DFT results

Compound & Space group & Method & Band center of the strongest IR absorption [1/cm] & IR intensity of the most intense mode [km/mol] & Total IR intensity [km/mol] & Highest polar LO phonon frequency [1/cm] \\
\hline
monoclinic zirconium molybdate & No. 15 & DFT-r2SCAN & 554 & 2977 & 12564 & 1024 \\